First-principles data

DFT-r2SCAN predicts that the S_Rh substitutional defect at the coincidence interface between RhAl(110) and O-terminated SiO2(0001) (α-quartz) (1.25 nm² of interface per solute atom, surface cell ratio 10:6, relative rotation 0°, residual SiO2 strain 0.9% / -1.1%) (remark: not checked against measurements; an idealized interface, with no sites tried inside the SiO2; the partner has distorted; the fracture surfaces are metastable; the conductor would break within itself first; the bare oxygen-rich face may have a lower form) has a free-surface segregation energy from a substitutional site in bulk RhAl (negative if bound) (solute on the RhAl fracture surface) of -6.72 eV.